| Crystal | Symmetry | Theory | Remark | Energy relative to the composition-weighted average of Zr2CSi and Hf2CSi in their Pmc21 forms [meV/atom] |
|---|---|---|---|---|
| ordered Hf0.5Zr1.5CSi | Pm, monoclinic | r²SCAN+D3(BJ) | doubtful: it includes the strain energy of another functional's geometry | -0.212 |
| HfZrCSi | Pmc21 | optB88-vdW | doubtful: it includes the strain energy of another functional's geometry | 1.363 |